Simulation summary

SevenNet-0 (machine-learned potential) run on SrCaNb2O6 (Pmn21) finished: Voigt–Reuss–Hill shear modulus = 55.72 GPa, Hill Young's modulus E_H = 149.8 GPa, Hill-averaged Poisson ratio = 0.344, longitudinal wave speed c_L in a polycrystal = 6.726 km/s, transverse elastic wave velocity in the polycrystal = 3.279 km/s, θ_D from the mean sound velocity = 465.0 K
MACE-MPA-0 (machine-learned potential) run on Ca3HfRh8 (P3m1, trigonal) finished: Voigt–Reuss–Hill shear modulus = 42.66 GPa, Hill Young's modulus E_H = 115.0 GPa, elastic stiffness constant C11 = 194.3 GPa, elastic stiffness constant C12 = 97.90 GPa, elastic stiffness constant C13 = 83.05 GPa, elastic stiffness constant C33 = 214.9 GPa
DFT-PBEsol run on LuO4Sb (P2_1/c, monoclinic), lattice parameters set to LuBiO4 values finished: Voigt–Reuss–Hill shear modulus = 38.39 GPa, Hill Young's modulus E_H = 102.2 GPa, Hill-averaged Poisson ratio = 0.331, longitudinal wave speed c_L in a polycrystal = 4.431 km/s, transverse elastic wave velocity in the polycrystal = 2.230 km/s
DFT-PBEsol run on I4RbTl3 (Cmmm, orthorhombic) finished: Voigt–Reuss–Hill shear modulus = 6.48 GPa, Hill Young's modulus E_H = 17.13 GPa, Hill-averaged Poisson ratio = 0.322, longitudinal wave speed c_L in a polycrystal = 2.051 km/s, transverse elastic wave velocity in the polycrystal = 1.050 km/s
PET-OMat-S (machine-learned potential) run on Nb2WCo4Ni (Pmmm) finished: Voigt–Reuss–Hill shear modulus = 89.81 GPa, Hill Young's modulus E_H = 236.6 GPa, Hill-averaged Poisson ratio = 0.317, longitudinal wave speed c_L in a polycrystal = 5.617 km/s, transverse elastic wave velocity in the polycrystal = 2.908 km/s, θ_D from the mean sound velocity = 412.4 K
SevenNet-l3i5 (machine-learned potential) run on ordered Zn0.75Hg0.25Se (Pmm2, orthorhombic) finished: Voigt–Reuss–Hill shear modulus = 18.63 GPa, Hill Young's modulus E_H = 49.91 GPa, Hill-averaged Poisson ratio = 0.339, longitudinal wave speed c_L in a polycrystal = 3.621 km/s, transverse elastic wave velocity in the polycrystal = 1.786 km/s, θ_D from the mean sound velocity = 203.3 K
PET-OMat-S (machine-learned potential) run on Cr2AgN (Pmmn) (remark: not the ground state) finished: Voigt–Reuss–Hill shear modulus = 62.50 GPa, Hill Young's modulus E_H = 155.3 GPa, Hill-averaged Poisson ratio = 0.243, longitudinal wave speed c_L in a polycrystal = 4.908 km/s, transverse elastic wave velocity in the polycrystal = 2.861 km/s, θ_D from the mean sound velocity = 409.5 K
DFT-PBEsol run on MgMn2SSe2 (Imm2, orthorhombic) (remark: not the ground state) finished: Voigt–Reuss–Hill shear modulus = 13.94 GPa, Hill Young's modulus E_H = 38.61 GPa, largest local spin magnetic moment μ_spin = 4.350 μB, Hill-averaged Poisson ratio = 0.385, longitudinal wave speed c_L in a polycrystal = 4.452 km/s, transverse elastic wave velocity in the polycrystal = 1.928 km/s
DFT-r2SCAN run on CoMn (P4/mmm, tetragonal), lattice parameters set to IrMn values (remark: doubtful) finished: Voigt–Reuss–Hill shear modulus = 43.38 GPa, Hill Young's modulus E_H = 106.9 GPa, Hill-averaged Poisson ratio = 0.232, longitudinal wave speed c_L in a polycrystal = 4.242 km/s, transverse elastic wave velocity in the polycrystal = 2.505 km/s, θ_D from the mean sound velocity = 345.5 K
PET-OMAD-S (machine-learned potential) run on Cu2GeHgS2SeTe (Cm, monoclinic) finished: Voigt–Reuss–Hill shear modulus = 21.50 GPa, Hill Young's modulus E_H = 57.94 GPa, Hill-averaged Poisson ratio = 0.347, longitudinal wave speed c_L in a polycrystal = 3.828 km/s, transverse elastic wave velocity in the polycrystal = 1.853 km/s, θ_D from the mean sound velocity = 220.5 K
SevenNet-0 (machine-learned potential) run on lithium hexafluorostannate (Li2SnF6) (P-31m, trigonal), lattice parameters set to Li2PbF6 values finished: Voigt–Reuss–Hill shear modulus = 25.50 GPa, Hill Young's modulus E_H = 63.29 GPa, elastic stiffness constant C11 = 72.69 GPa, elastic stiffness constant C12 = 21.26 GPa, elastic stiffness constant C13 = 24.07 GPa, elastic stiffness constant C33 = 83.21 GPa
SevenNet-0 (machine-learned potential) run on BaCo4O7 (P6_3/m, hexagonal) (remark: not the ground state) finished: Voigt–Reuss–Hill shear modulus = 29.57 GPa, Hill Young's modulus E_H = 78.91 GPa, elastic stiffness constant C11 = 139.9 GPa, elastic stiffness constant C12 = 82.14 GPa, elastic stiffness constant C13 = 43.52 GPa, elastic stiffness constant C33 = 112.8 GPa
DFT-r2SCAN run on niobium arsenide (NbAs) (I4_1md, tetragonal) finished: Voigt–Reuss–Hill shear modulus = 94.81 GPa, Hill Young's modulus E_H = 240.2 GPa, elastic stiffness constant C11 = 288.8 GPa, elastic stiffness constant C12 = 142.6 GPa, elastic stiffness constant C13 = 114.9 GPa, elastic stiffness constant C33 = 235.6 GPa
PET-OMAD-S (machine-learned potential) run on LuN2V (P6_3/mmc, hexagonal) finished: Voigt–Reuss–Hill shear modulus = 181.8 GPa, Hill Young's modulus E_H = 437.1 GPa, elastic stiffness constant C11 = 505.5 GPa, elastic stiffness constant C12 = 132.1 GPa, elastic stiffness constant C13 = 98.24 GPa, elastic stiffness constant C33 = 535.0 GPa
MACE-MPA-0 (machine-learned potential) run on Ga3MgNi4 (R-3m, rhombohedral) finished: Voigt–Reuss–Hill shear modulus = 40.88 GPa, Hill Young's modulus E_H = 111.4 GPa, elastic stiffness constant C11 = 223.9 GPa, elastic stiffness constant C12 = 104.4 GPa, elastic stiffness constant C13 = 81.27 GPa, elastic stiffness constant C33 = 233.9 GPa
SevenNet-0 (machine-learned potential) run on Ba2NbO4 (I4/mmm) finished: Voigt–Reuss–Hill shear modulus = 39.72 GPa, Hill Young's modulus E_H = 102.8 GPa, elastic stiffness constant C11 = 146.3 GPa, elastic stiffness constant C12 = 30.02 GPa, elastic stiffness constant C13 = 61.37 GPa, elastic stiffness constant C33 = 155.0 GPa
PET-OMAD-S (machine-learned potential) run on GaRhV6 (Pm-3, cubic) finished: Voigt–Reuss–Hill shear modulus = 78.00 GPa, Hill Young's modulus E_H = 205.5 GPa, elastic stiffness constant C11 = 316.6 GPa, elastic stiffness constant C12 = 123.2 GPa, elastic stiffness constant C44 = 67.53 GPa, Hill-averaged Poisson ratio = 0.318
SevenNet-l3i5 (machine-learned potential) run on Pt3RuSi4Y2 (P-4m2, tetragonal) finished: Voigt–Reuss–Hill shear modulus = 40.39 GPa, Hill Young's modulus E_H = 111.7 GPa, elastic stiffness constant C11 = 209.1 GPa, elastic stiffness constant C12 = 116.3 GPa, elastic stiffness constant C13 = 139.8 GPa, elastic stiffness constant C33 = 224.2 GPa
PET-OMat-S (machine-learned potential) run on AsBi4GaIn4 (R3m, rhombohedral) finished: Voigt–Reuss–Hill shear modulus = 13.90 GPa, Hill Young's modulus E_H = 36.43 GPa, elastic stiffness constant C11 = 52.56 GPa, elastic stiffness constant C12 = 25.92 GPa, elastic stiffness constant C13 = 16.76 GPa, elastic stiffness constant C33 = 64.48 GPa
MACE-MPA-0 (machine-learned potential) run on Co2Ge3La2PbSi2 (Cm, monoclinic) finished: Voigt–Reuss–Hill shear modulus = 41.80 GPa, Hill Young's modulus E_H = 108.5 GPa, highest Γ-point phonon frequency of the simulation cell = 322.9 cm^-1, energy relative to the C2 ordering = -5.221 meV/atom, Hill-averaged Poisson ratio = 0.298, longitudinal wave speed c_L in a polycrystal = 4.411 km/s
SevenNet-0 (machine-learned potential) run on Ag3Cu8 (C2/m, monoclinic) finished: Voigt–Reuss–Hill shear modulus = 30.99 GPa, Hill Young's modulus E_H = 85.51 GPa, Hill-averaged Poisson ratio = 0.380, longitudinal wave speed c_L in a polycrystal = 4.148 km/s, transverse elastic wave velocity in the polycrystal = 1.827 km/s, θ_D from the mean sound velocity = 257.7 K
PET-MAD-S 1.6 (machine-learned potential) run on Cu3PtRuTa (Cm, monoclinic), Cm site ordering, fraction of unlike pairs = 42% finished: Voigt–Reuss–Hill shear modulus = 90.11 GPa, Hill Young's modulus E_H = 237.7 GPa, highest Γ-point phonon frequency of the simulation cell = 391.9 cm^-1, energy relative to the R3m ordering = 22.96 meV/atom, Hill-averaged Poisson ratio = 0.319, longitudinal wave speed c_L in a polycrystal = 4.962 km/s
DFT-PBEsol run on SC16 gallium(III) arsenide finished: Voigt–Reuss–Hill shear modulus = 44.14 GPa, Hill Young's modulus E_H = 109.0 GPa, elastic stiffness constant C11 = 123.8 GPa, elastic stiffness constant C12 = 40.56 GPa, elastic stiffness constant C44 = 45.92 GPa, empirically estimated Vickers hardness = 6.665 GPa [experimental value: GaAs (F-43m): Young's modulus = 117 GPa; GaAs (cubic, F-43m): Knoop hardness = 750 kgf/mm² (298 K); GaAs (phase not stated): shear modulus = 46.6 GPa (isotropic average)]
SevenNet-0 (machine-learned potential) run on InPd9Sn2 (P4/mmm, tetragonal) finished: Voigt–Reuss–Hill shear modulus = 37.99 GPa, Hill Young's modulus E_H = 104.9 GPa, elastic stiffness constant C11 = 180.5 GPa, elastic stiffness constant C12 = 129.4 GPa, elastic stiffness constant C13 = 129.4 GPa, elastic stiffness constant C33 = 180.1 GPa
PET-OMat-S (machine-learned potential) run on Au2Cu9Ni3Pt (Cm, monoclinic) finished: Voigt–Reuss–Hill shear modulus = 53.09 GPa, Hill Young's modulus E_H = 143.2 GPa, Hill-averaged Poisson ratio = 0.348, longitudinal wave speed c_L in a polycrystal = 4.462 km/s, transverse elastic wave velocity in the polycrystal = 2.154 km/s, θ_D from the mean sound velocity = 307.1 K
PET-OMAD-S (machine-learned potential) run on CdCu2S4Si (I-42m, tetragonal) finished: Voigt–Reuss–Hill shear modulus = 29.04 GPa, Hill Young's modulus E_H = 77.93 GPa, elastic stiffness constant C11 = 109.8 GPa, elastic stiffness constant C12 = 74.60 GPa, elastic stiffness constant C13 = 69.03 GPa, elastic stiffness constant C33 = 96.84 GPa
DFT-PBEsol run on La2N2Se2Sn (I4/mmm, tetragonal) finished: Voigt–Reuss–Hill shear modulus = 56.18 GPa, Hill Young's modulus E_H = 141.1 GPa, elastic stiffness constant C11 = 204.2 GPa, elastic stiffness constant C12 = 98.83 GPa, elastic stiffness constant C13 = 43.62 GPa
CHGNet 0.3.0 (machine-learned potential) run on Li2NiO4Pb (P2/m, monoclinic) finished: Voigt–Reuss–Hill shear modulus = 28.92 GPa, Hill Young's modulus E_H = 77.66 GPa, Hill-averaged Poisson ratio = 0.343, longitudinal wave speed c_L in a polycrystal = 4.274 km/s, transverse elastic wave velocity in the polycrystal = 2.091 km/s, θ_D from the mean sound velocity = 316.4 K
PET-OMat-S (machine-learned potential) run on Ga6YZn2 (P6/mmm, hexagonal) finished: Voigt–Reuss–Hill shear modulus = 9.91 GPa, Hill Young's modulus E_H = 27.98 GPa, elastic stiffness constant C11 = 77.95 GPa, elastic stiffness constant C12 = 58.55 GPa, elastic stiffness constant C13 = 35.47 GPa, elastic stiffness constant C33 = 68.50 GPa
SevenNet-l3i5 (machine-learned potential) run on CsRbK2Ca4As4 (I4mm) finished: Voigt–Reuss–Hill shear modulus = 8.73 GPa, Hill Young's modulus E_H = 22.52 GPa, elastic stiffness constant C11 = 36.65 GPa, elastic stiffness constant C12 = 7.57 GPa, elastic stiffness constant C13 = 12.41 GPa, elastic stiffness constant C33 = 23.82 GPa
LDA+U run on RuO4 (I-42m) finished: Voigt–Reuss–Hill shear modulus = 14.71 GPa, Hill Young's modulus E_H = 36.87 GPa, elastic stiffness constant C11 = 45.30 GPa, elastic stiffness constant C12 = 6.21 GPa, elastic stiffness constant C13 = 18.70 GPa
PET-OMat-S (machine-learned potential) run on As2CaCePd2 (P-3m1, trigonal) finished: Voigt–Reuss–Hill shear modulus = 31.07 GPa, Hill Young's modulus E_H = 82.31 GPa, elastic stiffness constant C11 = 161.5 GPa, elastic stiffness constant C12 = 90.82 GPa, elastic stiffness constant C13 = 44.85 GPa, elastic stiffness constant C33 = 83.81 GPa